First-principles data

r2SCAN meta-GGA predicts that the point defect Lu(Ag) in SnZnAg2S4 (#121) (1 in 8) has a computed widest band gap in the vicinity of the Fermi level of 0.313 eV and a computed electronic gap between occupied and empty levels of 0.000 eV.
HSE06 hybrid DFT gives MnNi3Ga2 (P-3m1) a DOS within ~0.2 eV of E_F of 0.361 states/eV per atom, a spin polarization ratio near the Fermi energy of -37.98 % and a largest single-site spin moment (m_max) of 4.130 μB.
r2SCAN meta-GGA gives the point defect F(i)^0 in Zn2CdMg3Se6 (#8) (36-atom cell, from the pure elements) a defect formation enthalpy ΔH_f of -2.60 eV.
r2SCAN meta-GGA gives the (100) surface plane of Au2CaSi2 (#139) (8.6 Å film) a DOS within ~0.2 eV of E_F of 0.306 states/eV per atom.